Computed values

Si(111) with one F on each top Si atom, etch step (*Si)3SiF + H2O(g) + H2O(g) → (*Si)3Si(OH) + HF(g) + H2O(g) (H2O replacing F, with a second H2O as the proton's relay), 1.15 nm² cell / transition-state theory on r2SCAN+rVV10 (remark: this method missed its lab check on barriers; the products lie above the transition state) / log10 of the rate coefficient in s⁻¹ for crossing the activation barrier from the adsorbed state, 25 °C 8.1 / log10 of the rate coefficient in s⁻¹ for crossing the activation barrier from the adsorbed state, 250 °C 10.2 / log10 of the rate coefficient in s⁻¹ for crossing the activation barrier from the adsorbed state, 600 °C 11.3
α-cristobalite SiO₂(101) surface with a single-silanol density of 4.9 nm⁻², reaction O-MoCl4* + BEt3 → O-MoEtCl3* + BEt2Cl (ligand swap with a co-reactant; following O-H* + MoCl5 → O-MoCl4* + HCl; the grafted Mo is bonded to one O of the surface), 1.63 nm² cell / transition-state theory on HSE06-D3(BJ)//r2SCAN+rVV10 with a ωB97M-V cluster correction (remark: not checked against measurements) / lg(k/s⁻¹), adsorbed state → TS, at 100 °C -0.2 / lg(k/s⁻¹), adsorbed state → TS, at 200 °C 2.1 / lg(k/s⁻¹), adsorbed state → TS, at 300 °C 3.6 / lg(k/s⁻¹), adsorbed state → TS, at 400 °C 4.6
otherwise clean Si₀.₅Ge₀.₅(001)(2×1) of an unrelaxed epilayer lattice-locked to silicon, −2.0% biaxial strain, reaction BH2* → BH* + H* (decomposition of an adsorbed fragment; the group's H moves to a surface Si atom that is three or more bonds from its site, and its B atom bonds to a surface Si atom that is two bonds from its site) at the two atoms of one dimer (Si-BH2 and Si-H), 2.36 nm² cell / transition-state theory on HSE06-D3(BJ)//r2SCAN+rVV10 (remark: r2SCAN+rVV10 missed its lab check on barriers; a state with two lone dangling bonds may have a lower, spin-polarized form; one random arrangement of the alloy; the surface rearranged as it relaxed) / log₁₀ of the first-order rate constant for barrier crossing at 400 °C, in s⁻¹ -3.5 / log₁₀ of the first-order rate constant for barrier crossing at 600 °C, in s⁻¹ 0.5 / log₁₀ of the first-order rate constant for barrier crossing at 800 °C, in s⁻¹ 3.0 / log₁₀ of the first-order rate constant for barrier crossing at 1000 °C, in s⁻¹ 4.7
β-Si₃N₄(0001) with surface densities of 6.0 NH₂/nm² and 6.0 NH/nm², etch step (*N)2(*NH)SiF + H2O(g) + H2O(g) → (*N)2SiF(OH)···*NH2 + H2O(g) (H2O adding across the Si-N back bond (to *NH), with a second H2O as the proton's relay), 1.50 nm² cell / transition-state theory on rev-vdW-DF2//r2SCAN+rVV10 (remark: r2SCAN+rVV10 missed its lab check on barriers; a lower path may exist) / log10 of the rate coefficient in s⁻¹ for crossing the activation barrier from the adsorbed state, 25 °C -16.5 / log10 of the rate coefficient in s⁻¹ for crossing the activation barrier from the adsorbed state, 250 °C -4.6 / log10 of the rate coefficient in s⁻¹ for crossing the activation barrier from the adsorbed state, 600 °C 1.7
GaN(10-10), with one OH on each top Ga and one H on each top N, etch step *Ga + *NH + HCl(g) + H2O(g) → *Ga-Cl + *NH-H + H2O(g) (HCl splitting its H-Cl bond over Ga and NH, with H2O as the proton's relay), 0.99 nm² cell / transition-state theory on r2SCAN+rVV10 (remark: not checked against measurements; the products lie above the transition state) / log₁₀[k(25 °C)/s⁻¹] for reaction from the adsorbed complex -15.8 / log₁₀[k(250 °C)/s⁻¹] for reaction from the adsorbed complex -4.4 / log₁₀[k(600 °C)/s⁻¹] for reaction from the adsorbed complex 1.6
clean (110)-oriented GaAs surface, reaction In (adatom) + Ga (top layer) → In (top layer) + Ga (adatom) (an adatom's exchange into the top layer), 1.35 nm² cell / transition-state theory on HSE06-D3(BJ)//r2SCAN+rVV10 (remark: not checked against measurements) / log₁₀ of the first-order rate constant for barrier crossing at 400 °C, in s⁻¹ 1.3 / log₁₀ of the first-order rate constant for barrier crossing at 550 °C, in s⁻¹ 3.4 / log₁₀ of the first-order rate constant for barrier crossing at 700 °C, in s⁻¹ 4.9
GaAs(110), with one OH on each top Ga and one H on each top As, etch step *Ga + *OH + HF(g) + H2O(g) → *Ga-F + H2O(g) + H2O(g) (HF turning OH into H2O, with H2O as the proton's relay), 1.35 nm² cell / transition-state theory on ωB97M-V//r2SCAN+rVV10 (remark: not checked against measurements; the products lie above the transition state; the surface is metastable, as it has a lower form) / log10 of the rate coefficient in s⁻¹ for crossing the activation barrier from the adsorbed state, 25 °C 9.7 / log10 of the rate coefficient in s⁻¹ for crossing the activation barrier from the adsorbed state, 250 °C 10.7 / log10 of the rate coefficient in s⁻¹ for crossing the activation barrier from the adsorbed state, 600 °C 11.2
(0001) face of ruthenium with 0.25 monolayer of atomic oxygen in a (2×2) superstructure on threefold hcp sites, reaction HfCl4 → HfCl3* + Cl* (dissociative adsorption), 1.01 nm² cell / transition-state theory on RPBE//r2SCAN+rVV10 (remark: r2SCAN+rVV10 missed its lab check on barriers) / lg(k/s⁻¹), adsorbed state → TS, at 100 °C 9.0 / lg(k/s⁻¹), adsorbed state → TS, at 200 °C 9.7 / lg(k/s⁻¹), adsorbed state → TS, at 300 °C 10.2 / lg(k/s⁻¹), adsorbed state → TS, at 400 °C 10.6
clean AlN(10-10), reaction Si (adatom) + Al (top layer) → Si (top layer) + Al (adatom) (an adatom's exchange into the top layer), 1.23 nm² cell / transition-state theory on r2SCAN+rVV10 (remark: not checked against measurements) / log₁₀ of the first-order rate constant for barrier crossing at 1100 °C, in s⁻¹ 6.8 / log₁₀ of the first-order rate constant for barrier crossing at 1350 °C, in s⁻¹ 7.7 / log₁₀ of the first-order rate constant for barrier crossing at 1600 °C, in s⁻¹ 8.3
clean copper (111) surface, reaction MoCl4* → MoCl3* + Cl* (further dissociation; following MoCl5 → MoCl4* + Cl*; the grafted Mo is bonded to three Cu of the surface), 0.88 nm² cell / transition-state theory on rev-vdW-DF2//r2SCAN+rVV10 (remark: not checked against measurements; a lower path may exist; the saddle may be that of another motion) / log₁₀ of the first-order rate constant for barrier crossing at 100 °C, in s⁻¹ 6.7 / log₁₀ of the first-order rate constant for barrier crossing at 200 °C, in s⁻¹ 8.1 / log₁₀ of the first-order rate constant for barrier crossing at 300 °C, in s⁻¹ 8.9 / log₁₀ of the first-order rate constant for barrier crossing at 400 °C, in s⁻¹ 9.5
otherwise clean Ge(001)-2×1 having one C atom as dimer partner of the first atom, reaction Cl* + H* → HCl(g) (recombinative desorption) at neighbouring atoms of two dimers in one row (Ge-Cl and Ge-H), 2.56 nm² cell / transition-state theory on r2SCAN+rVV10 (remark: this method missed its lab check on barriers) / log₁₀ of the first-order rate constant for barrier crossing at 300 °C, in s⁻¹ -1.0 / log₁₀ of the first-order rate constant for barrier crossing at 400 °C, in s⁻¹ 1.1 / log₁₀ of the first-order rate constant for barrier crossing at 500 °C, in s⁻¹ 2.7
CuCl surface with (110) orientation, ligand transfer Cl* + H(Me2amd) → Me2amd* + HCl (Me2amd = N,N'-dimethylacetamidinate), which hands Me2amd to a top Cu atom (originally bonded to 3 Cl), 1.60 nm² cell / transition-state theory on RPBE//r2SCAN+rVV10 (remark: r2SCAN+rVV10 missed its lab check on barriers; a higher saddle may lie on the way; the products lie above the transition state; the whole slab distorted, so it may not be the real surface) / log10 of the rate coefficient in s⁻¹ for crossing the activation barrier from the adsorbed state, 150 °C -5.7 / log10 of the rate coefficient in s⁻¹ for crossing the activation barrier from the adsorbed state, 250 °C -2.3 / log10 of the rate coefficient in s⁻¹ for crossing the activation barrier from the adsorbed state, 350 °C 0.0
Ir(111) with 8.8 F/nm² on the terrace, etch step *IrF4 + *F → IrF5(g) (the Ir is an adatom, and takes F from the terrace), 1.02 nm² cell / transition-state theory on RPBE//r2SCAN+rVV10 (remark: not checked against measurements; its electronic state is in doubt; the products lie above the transition state) / log₁₀ k at 25 °C (k in s⁻¹, from the initial state) 3.2 / log₁₀ k at 250 °C (k in s⁻¹, from the initial state) 7.3 / log₁₀ k at 600 °C (k in s⁻¹, from the initial state) 9.5
amorphous HfF4, ligand transfer F* + AlCl(CH3)2 → Cl* + AlF(CH3)2, which hands Cl to a top Hf atom (originally bonded to 6 F), 1.39 nm² cell / transition-state theory on rev-vdW-DF2//r2SCAN+rVV10 (remark: r2SCAN+rVV10 missed its lab check on barriers; a barrierless path may exist; a ligand has nearly transferred in the adsorbed state; a lower path may exist; much of the barrier may be the way back from a partly reacted state; one site of one small amorphous model; the products lie above the transition state) / log10 of the rate coefficient in s⁻¹ for crossing the activation barrier from the adsorbed state, 150 °C 3.0 / log10 of the rate coefficient in s⁻¹ for crossing the activation barrier from the adsorbed state, 250 °C 5.0 / log10 of the rate coefficient in s⁻¹ for crossing the activation barrier from the adsorbed state, 350 °C 6.4
otherwise hydrogen-terminated silicon (001)-(2×1) with one gallium atom just below the adsorption site, reaction SiHCl3(g) → SiHCl2* + Cl* (dissociative adsorption) at the two atoms of one dimer (bare Si and bare Si), 2.36 nm² cell / transition-state theory on r2SCAN+rVV10 (remark: this method missed its lab check on barriers) / lg(k/s⁻¹), adsorbed state → TS, at 800 °C 9.9 / lg(k/s⁻¹), adsorbed state → TS, at 1000 °C 10.2
clean AlAs(110), reaction Ga (adatom) + Al (top layer) → Ga (top layer) + Al (adatom) (an adatom's exchange into the top layer), 1.36 nm² cell / transition-state theory on rev-vdW-DF2//r2SCAN+rVV10 (remark: not checked against measurements) / log₁₀ of the first-order rate constant for barrier crossing at 400 °C, in s⁻¹ 2.6 / log₁₀ of the first-order rate constant for barrier crossing at 550 °C, in s⁻¹ 4.4 / log₁₀ of the first-order rate constant for barrier crossing at 700 °C, in s⁻¹ 5.7
clean (101̄0)-oriented AlN surface, reaction AlCl3(g) → AlCl2* + Cl* (dissociative adsorption; AlCl2 goes to the N atom and Cl to the Al atom) at two bonded surface atoms (bare Al and bare N), 1.23 nm² cell / transition-state theory on rev-vdW-DF2//r2SCAN+rVV10 (remark: r2SCAN+rVV10 missed its lab check on barriers) / lg(k/s⁻¹), adsorbed state → TS, at 1100 °C 11.6 / lg(k/s⁻¹), adsorbed state → TS, at 1350 °C 11.8 / lg(k/s⁻¹), adsorbed state → TS, at 1600 °C 11.9
hydroxylated α-Al2O3(0001), with 15.3 bridging OH per nm², reaction O-AlMe(OiPr)* + O3 → O-Al(OiPr)(OOOMe)* (oxidant's insertion; following O-H* + AlMe2(OiPr) → O-AlMe(OiPr)* + CH4; the grafted Al is bonded to one O and one OH of the surface), 1.37 nm² cell / transition-state theory on r2SCAN+rVV10 (remark: not checked against measurements; a barrierless path may exist; a higher saddle may lie on the way; a lower path may exist; one determinant describes ozone poorly; the saddle covers only a later part of the step; the saddle may be that of another motion) / log10 k (s⁻¹) for barrier crossing from the initial state of the path, 100 °C 10.7 / log10 k (s⁻¹) for barrier crossing from the initial state of the path, 200 °C 11.0 / log10 k (s⁻¹) for barrier crossing from the initial state of the path, 300 °C 11.2 / log10 k (s⁻¹) for barrier crossing from the initial state of the path, 400 °C 11.4
otherwise clean germanium (001)-(2×1) surface, reaction SiCl2* → SiCl* + Cl* (decomposition of an adsorbed fragment; the group's Cl moves to a surface Ge atom that is bonded to its site) bridging neighbouring atoms of two dimers in one row (Ge and Ge), 2.56 nm² cell / transition-state theory on RPBE//r2SCAN+rVV10 (remark: r2SCAN+rVV10 missed its lab check on barriers) / log₁₀ of the first-order rate constant for barrier crossing at 300 °C, in s⁻¹ 7.4 / log₁₀ of the first-order rate constant for barrier crossing at 400 °C, in s⁻¹ 8.2 / log₁₀ of the first-order rate constant for barrier crossing at 500 °C, in s⁻¹ 8.8
Rh(111) with 4.0 F/nm² on the terrace, etch step *RhF3 + *F → RhF4(g) (the Rh is an adatom, and takes F from the terrace), 0.99 nm² cell / transition-state theory on RPBE//r2SCAN+rVV10 (remark: not checked against measurements; a higher saddle may lie on the way; its electronic state is in doubt; r2SCAN+rVV10's magnetism here may be an artefact; the products lie above the transition state) / log10 of the barrier-crossing rate constant in s⁻¹ at 25 °C 5.6 / log10 of the barrier-crossing rate constant in s⁻¹ at 250 °C 8.7 / log10 of the barrier-crossing rate constant in s⁻¹ at 600 °C 10.3